First-principles data

When a cubic FeCo(110)/rock-salt KH(110) stack is calculated with r²SCAN+rVV10 (remark: this method failed a lab check: work of separation), the ideal work of separation is 1.26 J/m2.
When I4/mmm NbPd3(112) on P42/mnm SnO2(101) is calculated with r²SCAN+rVV10 (remark: this method failed a lab check: work of separation), the ideal work of separation is 2.80 J/m2.
We ran r²SCAN+rVV10 on a tetragonal BiOCl(001)/rhombohedral MgAl$_2$Se$_4$(0001) stack and found that its ideal work of separation is 0.191 J/m2, its shortest film–substrate distance is 3.47 angstrom and its interface dipole is 0.00110 eV.
When a cubic LuPd(100)/cubic CaO(100) stack, lattice match 2 is calculated with r²SCAN+rVV10 (remark: this method failed a lab check: work of separation), the ideal work of separation is 1.21 J/m2.
We ran r²SCAN+rVV10 on I-4 Ni3P(110) on R32 Ni3S2(10-11) and found that its ideal work of separation is 1.91 J/m2, its shortest film–substrate distance is 2.13 angstrom and its contact potential difference is 0.187 eV.
We ran r²SCAN+rVV10 on a cubic SrF$_2$(111)/orthorhombic SrV$_2$O$_6$(100) stack, lattice match 2 and found that its ideal work of separation is 0.159 J/m2, its shortest film–substrate distance is 2.62 angstrom and its interface dipole is 0.301 eV.
When P42/mnm MoO2(100) on Fm-3m Pd(111), fit 2 is calculated with r²SCAN+rVV10, the ideal work of separation is 1.73 J/m2, the shortest film–substrate distance is 2.00 angstrom and the contact potential difference is 0.853 eV.